Simulation summary

monoclinic Ti2NiPd2 intermetallic (space group Cm, no. 8)
functional: AM05
remark: doubtful: it includes the strain energy of another functional's geometry
energy of mixing from Ti2Ni3 and Ti2Pd3 in the C2/m structure: 22.18 meV/atom